First-principles data

* In3Ga2AlAs6 in #25, substitutional zinc on the gallium site, substitution level 1/4: HSE (remark: doubtful) substitution energy 0.98 eV
* Rb3K2CuSb2 in R-3m, Ca substituting for Rb (next to 3 Cu, 4 K, 4 Rb and 3 Sb), 1 in 12: TM (remark: doubtful: it includes the strain energy of another functional's geometry) substitution energy 0.56 eV
* Ti2GaC MAX phase in #194, substitutional tantalum on the titanium site, substitution level 1/16: HSE (remark: doubtful: it includes the strain energy of another functional's geometry) substitution energy 0.18 eV
* monoclinic LaNbO4, substitutional barium on the lanthanum site, substitution level 1/4: rVV10 (remark: doubtful: it includes the strain energy of another functional's geometry) substitution energy 4.26 eV
* trirutile MgBi2O6, substitutional nitrogen on the oxygen site (site 1 of 2), substitution level 1/24: HSE (remark: doubtful: it includes the strain energy of another functional's geometry) substitution energy 4.40 eV
* Ga7As4Sb3 in #1, substitutional germanium on the antimony site (site 1 of 3), substitution level 1/6: GGA-PBEsol (remark: doubtful) substitution energy 0.42 eV
* Ba4Ta2O9 in P63/m, Se substituting for O (4-fold site), 1 in 18: HSE substitution energy 2.39 eV
* PtPdTe3S, substitutional nickel on the platinum site in a sheet, substitution level 1/4: rVV10 substitution energy 0.49 eV
* Sr4SnO6 in R-3c, Bi substituting for Sn, 1 in 4: SevenNet-l3i5 (machine-learned potential) substitution energy 2.50 eV
* Ti2WCuAl8 in #38, substitutional iron on the aluminum site (next to 8 Al, 1 Cu, 2 Ti and 1 W), substitution level 1/24: HSE substitution energy -0.05 eV
* BaV2O6 in #21, substitutional phosphorus on the oxygen site (site 1 of 5), substitution level 1/18: r²SCAN substitution energy 6.06 eV
* ZrSi2 in #15, substitutional indium on the silicon site (next to 4 Si and 4 Zr), substitution level 1/20: OFR2 (remark: doubtful: it includes the strain energy of another functional's geometry) substitution energy 0.60 eV
* Hf4Mn in I4/m, Ti substituting for Hf, 1 in 20: MACE-MPA-0 (machine-learned potential) substitution energy -0.02 eV
* Mg7Sc in #225, substitutional yttrium on the scandium site, substitution level 1/8: GGA-PBEsol substitution energy 0.02 eV
* Ge6C in #12, substitutional arsenic on the germanium site (site 5 of 6), substitution level 1/24: HSE (remark: doubtful: it includes the strain energy of another functional's geometry) substitution energy 0.27 eV
* ordered ZrBr0.5Cl2.5 in #38, substitutional sulfur on the bromine site, substitution level 1/4: vdW-DF-cx (remark: doubtful: it includes the strain energy of another functional's geometry) substitution energy -0.12 eV
* As2Se3 in #12, substitutional ruthenium on the arsenic site (6-fold site), substitution level 1/12: rVV10 substitution energy 0.02 eV
* TaWV2C4 in #10, substitutional molybdenum on the tungsten site, substitution level 1/4: PET-OMat-S (machine-learned potential) substitution energy -0.21 eV
* GeS2 in Fdd2, Bi substituting for Ge (site 1 of 2), 1 in 12: WC (remark: doubtful: it includes the strain energy of another functional's geometry) substitution energy 1.45 eV
* Zr5Sb3Se in #193, substitutional phosphorus on the selenium site, substitution level 1/4: PET-OMAD-S (machine-learned potential) substitution energy -0.53 eV
* ordered TaW0.5Mo0.5 in #225, substitutional manganese on the molybdenum site, substitution level 1/8: r²SCAN substitution energy 0.54 eV
* Ti6FeIn2 in #189, substitutional tungsten on the titanium site (13-fold site), substitution level 1/18: r2SCAN-L (remark: doubtful: it includes the strain energy of another functional's geometry) substitution energy 1.02 eV
* Sn4S6SeTe in Cm, Sb substituting for Sn (next to 5 S and 1 Te), 1 in 8: PBEsol+D3(BJ) (remark: doubtful: it includes the strain energy of another functional's geometry) substitution energy 0.87 eV
* chalcopyrite AgGaTe2, substitutional iron on the silver site, substitution level 1/8: r2SCAN+rVV10 substitution energy 0.84 eV